Computed values

Compound	Symmetry	System	Theory	Remark	Result
Mg2Be2ZnTe5	R3m	-	r2SCAN	-	mean density of states in a window of roughly ±0.2 eV centred on EF 0.210 states/eV per atom
stannite Cu2CdGeTe4	-	uniaxial strain ∥ [001]: -1%	GAM	-	average volume per atom 31.5 Å3/atom
Cs2CdSnTeSe3	Cm	-	PBEsol	-	average volume per atom 33.9 Å3/atom
Sr2CaB6O12	R-3	-	MACE-MPA-0 (machine-learned potential)	-	ΔHf -2.87 eV atom⁻¹
AsGaCl6	R-3	-	SevenNet-0 (machine-learned potential)	-	Hill shear modulus 16.86 GPa; VRH Young's modulus 41.36 GPa; c11 40.12 GPa; c12 7.17 GPa; c13 20.64 GPa; c33 65.57 GPa
ZrNbCN	Pmma	biaxially strained by +1% in the (001) plane	TM	-	mean density of states in a window of roughly ±0.2 eV centred on EF 0.255 states/eV per atom; strain energy 4.362 meV/atom; average in-plane stress (tensile positive) 6.014 GPa
Bi2Te3-type diindium tritelluride	-	uniaxially strained by +2.25% along [11-20], zero transverse strain	HSE06+D3(BJ)	-	mean density of states in a window of roughly ±0.2 eV centred on EF 0.171 states/eV per atom; strain energy 3.924 meV/atom; σ_uniaxial (tensile > 0) 1.852 GPa
BiScOS2	P4/nmm	-	MS0	-	ΔHf -1.47 eV atom⁻¹
Cd7ZnSeTe7	R3m	-1% biaxial strain in the (0001) plane	PBEsol	-	strain energy 1.632 meV/atom; average in-plane stress (tensile positive) -0.761 GPa
Ga4TeS3	Pm	+2.25% shear, axes [100] and [010]	rev-vdW-DF2	-	conduction-band effective mass 0.18 m0
LiMnI4	P2/m	-	rev-vdW-DF2	-	average volume per atom 31.3 Å3/atom
VMoB2	P-1	-	r2SCAN	-	average volume per atom 9.7 Å3/atom
Au2In2C3	R3m	-	PET-MAD-S 1.6 (machine-learned potential)	without LO-TO splitting	highest Γ-point phonon frequency 542 cm⁻¹
Nb2SSeTe2	P3m1	biaxially strained by +0.5% in the (0001) plane	SCAN+rVV10	-	mean density of states in a window of roughly ±0.4 eV centred on EF 0.726 states/eV per atom
NbWAl2Rh2	Imm2	-	PBEsol	-	bulk modulus K 228 GPa
Co3Zn4	R-3m	-	AM05	doubtful: the cells may differ in a second way, such as a distortion that only some of them made, so their differences needn't come from the stated change	mean density of states in a window of roughly ±0.2 eV centred on EF 1.062 states/eV per atom
HfGaS2	R-3m	-	r2SCAN	-	average volume per atom 23.4 Å3/atom
A15 Nb3In	-	biaxially strained by +2% in the (001) plane	PBEsol	-	mean density of states in a window of roughly ±0.2 eV centred on EF 1.524 states/eV per atom; strain energy 9.986 meV/atom; average in-plane stress (tensile positive) 4.751 GPa
MnCoAl2	P4/mmm	-	SevenNet-l3i5 (machine-learned potential)	-	average volume per atom 12.3 Å3/atom
Sn3SSe5	Cm	-	rev-vdW-DF2	-	average volume per atom 25.8 Å3/atom
Ni2CuGa	P4/mmm	-	r2SCAN	-	average volume per atom 11.3 Å3/atom
FeMn3Ni3	R3m	-	PET-MAD-S 1.6 (machine-learned potential)	-	average volume per atom 10.3 Å3/atom
InGeSb	P63mc	-	LDA	-	computed band-gap energy 0.00 eV
HfZr2VN4	Cm	-	N12	-	magnetic moment per atom 0.00 Bohr magnetons per atom
bismuth tribromide	P21/c	uniaxial strain ∥ [010]: +0.5%	vdW-DF2	-	strain energy 0.058 meV/atom; σ_uniaxial (tensile > 0) 0.095 GPa
Mg2HgZnTe4	Cm	-	PBEsol	-	average volume per atom 32.2 Å3/atom
K2TeI2Br2	Amm2	-	WC	doubtful: it includes the strain energy of another functional's geometry	total-energy difference E − E(ordered Fmmm) 13.26 meV/atom
Ir2HgGa	Fm-3m	-	vdW-DF-cx	-	bulk modulus K 221 GPa
TiTaRh5Pt	Pmm2	-	r2SCAN	-	mean density of states in a window of roughly ±0.2 eV centred on EF 0.520 states/eV per atom; Hill shear modulus 154.4 GPa; VRH Young's modulus 389.3 GPa; Poisson's ratio (Voigt–Reuss–Hill average) 0.261; longitudinal acoustic velocity (polycrystalline average) 5.927 km s⁻¹; transverse sound velocity vt of the polycrystalline aggregate 3.372 km s⁻¹
Pd3Co2In2	C2/m	biaxially strained by +3% in the (100) plane	PBEsol	-	a 8.184 angstrom; unit-cell edge length b 4.198 angstrom; c-axis lattice parameter 6.294 angstrom; density 10.47 g/cm3; average nearest-neighbor distance 2.547 angstrom; d_min(Pd–first shell) 2.682 angstrom
Ir3Pt4	Imm2	-	BEEF-vdW	-	mean density of states in a window of roughly ±0.2 eV centred on EF 1.458 states/eV per atom
In2Ga2P3As	Pm	-	r2SCAN	-	a 7.007 angstrom; unit-cell edge length b 4.048 angstrom; c-axis lattice parameter 7.049 angstrom; density 4.724 g/cm3; average nearest-neighbor distance 2.435 angstrom; β angle of the conventional unit cell 109.3 degrees